LC-ωPBE predicts that Cd<sub>2</sub>Mg<sub>2</sub>HgZnS<sub>6</sub> in Cm, No. 8 (remark: doubtful: it includes the strain energy of another functional's geometry) has an energy of mixing from Cd2Hg3ZnS6 and Cd2Mg3ZnS6 in the Cm structure of -0.807 meV/atom.